DFT results

DFT-r2SCAN gives a sheet of ZnMoF6 in C2/m (1 layer) a maximum spin magnetic moment on a single atom of 1.260 μ_B.
DFT-PBEsol predicts that a Bi_Mn center in Ca2MnO3 in P-3m1 (on 1 of 4 sublattice sites) has a maximum spin magnetic moment on a single atom of 4.256 μ_B.